Calculations on Na2Ce2Br7 (#44) with r2SCAN+U yield a ⟨V_Bader⟩(Na) of 10.8 Å3, a ⟨V_Bader⟩(Ce) of 22.6 Å3 and a ⟨V_Bader⟩(Br) of 36.7 Å3.
With r2SCAN, we obtain for LaPt4Au (#216) a La 5d contribution to N(EF) in states per eV per La atom of 0.28, a La 4f contribution to N(EF) in states per eV per La atom of 0.056, a Pt 5d contribution to N(EF) in states per eV per Pt atom of 0.50 and an Au 5d contribution to N(EF) in states per eV per Au atom of 0.049.
With r2SCAN, we obtain for 121Sb Mössbauer spectroscopy of ZrTaSb (#139) a Sb Mössbauer isomer shift with respect to InSb of 2.62 mm/s and an e²qQ for Sb of -0.03 mm/s.
With r2SCAN, we obtain for Ho2SbO2 (#139) a Vzz(Sb) of -37.4 ×10²¹ V/m², a Sb-site field-gradient asymmetry parameter of 0.00, a Sb quadrupolar coupling constant CQ (absolute value) of 492 MHz, a highest Sb NQR frequency of 147 MHz, a Vzz(O) of 1.22 ×10²¹ V/m² and an O-site field-gradient asymmetry parameter of 0.00.